Computed values

the aqueous cleavage of the Si-Ge bond of SiH2(GeH3)-GeH3 (a cluster model of SiGe) by water (helped by H3PO4), 3 further explicit waters, etchant at 1 mol/L, direct path with no adduct by ωB97M-V/SMD//B3LYP-D4 (remark: this method missed its lab check; ωB97M-V's barriers for Ge and SiGe are far above those from measured etch rates) => Gibbs energy barrier at 25 °C (largest rise from the reactants or any minimum reached first) 133.2 kJ/mol, log10 of the Eyring rate per bond in s⁻¹ (25 °C, 1 mol/L of etchant) -10.5, log10 of the second-order Eyring rate constant per bond in L mol⁻¹ s⁻¹ (25 °C, dilute limit) -10.5
Si–O bond cleavage in Si(OH)$_{2}$F-OSi(OH)$_{3}$ (SiO$_{2}$ cluster model) by acetic acid in aqueous solution, 3 extra explicit H2O, [etchant] = 1 M, associative pathway by r2SCAN-D4/SMD//B3LYP-D4 (remark: this method missed its lab check) => Gibbs energy barrier at 25 °C (largest rise from the reactants or any minimum reached first) 71.4 kJ/mol, log10 of the Eyring rate per bond in s⁻¹ (25 °C, 1 mol/L of etchant) 0.3
OH⁻-mediated Si–O bond breaking with N(CH$_{3}$)$_{4}$⁺ participation in the SiO$_{2}$ model compound Si(OH)$_{2}$F-OSi(OH)$_{3}$ in water, 3 extra explicit H2O, [preassociated etchant] = 1 M, associative mechanism by r2SCAN-D4/SMD//B3LYP-D4 (remark: this method missed its lab check) => Gibbs energy barrier at 25 °C (largest rise from the reactants or any minimum reached first) 46.3 kJ/mol, log10 of the Eyring rate per bond in s⁻¹ (25 °C, 1 mol/L of preassociated etchant) 4.7
the aqueous cleavage of the In-N bond of In(OH)2(H2O)-NHIn(OH)2(H2O) (a cluster model of InN) by H3PO4, 3 further explicit waters, etchant at 1 mol/L, a path on which the metal first binds the new group by r2SCAN-D4/SMD//B3LYP-D4 (remark: this method missed its lab check; the metal has fewer neighbors than in many solids, so may react far more easily than its film; the metal may hold too few waters; ωB97M-V's barriers on metals are below measured ones; forms with a further bridge, which can be much lower, were left out) => Gibbs energy barrier at 25 °C (largest rise from the reactants or any minimum reached first) 75.3 kJ/mol, log10 of the Eyring rate per bond in s⁻¹ (25 °C, 1 mol/L of etchant) -0.4
the aqueous cleavage of the Si-N bond of SiF3-NHSiH3 (a cluster model of silicon nitride) by F⁻, 1 further explicit water, etchant at 1 mol/L, associative path by PBE0-D3(BJ)/SMD//B3LYP-D4 (remark: this method missed its lab check; another path, with a much lower barrier, may be taken instead; with so few waters the separated reactants lie too high, so the etchant seems too reactive; ωB97M-V's Si-N barriers are far below those from measured etch rates) => Gibbs energy barrier at 25 °C (largest rise from the reactants or any minimum reached first) 66.6 kJ/mol, log10 of the Eyring rate per bond in s⁻¹ (25 °C, 1 mol/L of etchant) 1.1
the aqueous cleavage of the Si-N bond of Si(NHSiH3)F2-NHSiH3 (a cluster model of silicon nitride) by water, 3 further explicit waters, in pure water, associative path by LC-ωPBE-D3(BJ)/SMD//B3LYP-D4 (remark: this method missed its lab check; ωB97M-V's Si-N barriers are far below those from measured etch rates) => Gibbs energy barrier at 25 °C (largest rise from the reactants or any minimum reached first) 37.6 kJ/mol, log10 of the Eyring rate per bond in s⁻¹ (25 °C, in pure water) 6.2
the aqueous cleavage of the Si-N bond of Si(OH)3-NH2 (a cluster model of silicon nitride) by H2F3⁻, 3 further explicit waters, etchant at 1 mol/L, associative path by ωB97M-V/C-PCM//B3LYP-D4 (remark: this method missed its lab check; ωB97M-V's Si-N barriers are far below those from measured etch rates) => Gibbs energy barrier at 25 °C (largest rise from the reactants or any minimum reached first) 22.2 kJ/mol, log10 of the Eyring rate per bond in s⁻¹ (25 °C, 1 mol/L of etchant) 8.9
aqueous reaction between H$_{3}$PO$_{4}$ and Ge(OH)$_{3}$-Cl that breaks the Ge–Cl bond, 3 extra explicit H2O, [etchant] = 1 M, associative pathway by LC-ωPBE-D3(BJ)/SMD//B3LYP-D4 (remark: this method missed its lab check) => Gibbs energy barrier at 25 °C (largest rise from the reactants or any minimum reached first) 29.1 kJ/mol, log10 of the Eyring rate per bond in s⁻¹ (25 °C, 1 mol/L of etchant) 7.7
aqueous-phase Si–N bond breaking by H$_{2}$SO$_{4}$ in silicon nitride modeled by the Si(NH$_{2}$)$_{3}$-N(SiH$_{3}$)$_{2}$ cluster, 3 extra explicit H2O, [preassociated etchant] = 1 M, associative mechanism by LC-ωPBE-D3(BJ)/SMD//B3LYP-D4 (remark: this method missed its lab check; probably overstates the barrier, as another protonated group would leave first; ωB97M-V's Si-N barriers are far below those from measured etch rates) => Gibbs energy barrier at 25 °C (largest rise from the reactants or any minimum reached first) 78.9 kJ/mol, log10 of the Eyring rate per bond in s⁻¹ (25 °C, 1 mol/L of preassociated etchant) -1.0
hydrolysis of the Ge–H bond in the germanium cluster model GeH(GeH$_{3}$)F–H in aqueous solution, in neat water with 3 additional explicit waters, associative route by LC-ωPBE-D3(BJ)/SMD//B3LYP-D4 (remark: this method missed its lab check; ωB97M-V's barriers for Ge and SiGe are far above those from measured etch rates) => Gibbs energy barrier at 25 °C (largest rise from the reactants or any minimum reached first) 140.1 kJ/mol, log10 of the Eyring rate per bond in s⁻¹ (25 °C, in pure water) -11.8
the aqueous cleavage of the Si-O bond of Si(OH)2F-OSiH3 (a cluster model of SiO2) by HF, 3 further explicit waters, etchant at 1 mol/L, associative path by ωB97M-V/SMD//B3LYP-D4 (remark: this method missed its lab check) => Gibbs energy barrier at 25 °C (largest rise from the reactants or any minimum reached first) 40.9 kJ/mol, log10 of the Eyring rate per bond in s⁻¹ (25 °C, 1 mol/L of etchant) 5.6, log10 of the second-order Eyring rate constant per bond in L mol⁻¹ s⁻¹ (25 °C, dilute limit) 5.6
aqueous Si–N bond cleavage by HF and H$_{3}$O⁺ at a SiF-NH corner site of the Si$_{4}$(NH)$_{6}$ cage model of silicon nitride (other corners H-terminated), 3 extra explicit H2O, [preassociated etchant] = 1 M, associative mechanism by ωB97M-V/C-PCM//B3LYP-D4 (remark: this method missed its lab check; ωB97M-V's Si-N barriers are far below those from measured etch rates) => Gibbs energy barrier at 25 °C (largest rise from the reactants or any minimum reached first) 14.9 kJ/mol, log10 of the Eyring rate per bond in s⁻¹ (25 °C, 1 mol/L of preassociated etchant) 10.2
hydrolysis of the B–O bond in the B$_{2}$O$_{3}$ cluster model B(OH)$_{2}$-OB(OH)$_{2}$ by H2O in aqueous solution, +3 explicit H2O, pure H2O, associative, not the lowest path found by r2SCAN-D4/SMD//B3LYP-D4 (remark: this method missed its lab check) => Gibbs energy barrier at 25 °C (largest rise from the reactants or any minimum reached first) 37.3 kJ/mol
acid hydrolysis of the B–O bond in the B$_{2}$O$_{3}$ cluster model B(OH)$_{2}$-OB(OH)$_{2}$ by aqueous H$_{3}$O⁺, associative alternative to the lowest reaction path identified, at 1 M etchant with 3 more explicit waters by DLPNO-CCSD(T)/CBS//B3LYP-D4 plus ωB97M-V/SMD solvation (remark: this method missed its lab check; probably too high, as the hydronium must stay beside the bond) => Gibbs energy barrier at 25 °C (largest rise from the reactants or any minimum reached first) 77.8 kJ/mol
the aqueous cleavage of the Si-H bond of Si(OH)2F-H by F⁻, 3 further explicit waters, etchant at 1 mol/L, an alternative to the lowest path found, associative path by LC-ωPBE-D3(BJ)/SMD//B3LYP-D4 (remark: this method missed its lab check) => Gibbs energy barrier at 25 °C (largest rise from the reactants or any minimum reached first) 97.6 kJ/mol
the aqueous cleavage of the Si-C bond of Si(OH)3-CH3 (a cluster model of a low-k organosilicate) by acid hydrolysis with H3O⁺, 3 further explicit waters, etchant at 1 mol/L, an alternative to the lowest path found, direct path with no adduct by ωB97M-V/C-PCM//B3LYP-D4 (remark: this method missed its lab check; probably too high, as the hydronium must stay beside the bond) => Gibbs energy barrier at 25 °C (largest rise from the reactants or any minimum reached first) 193.7 kJ/mol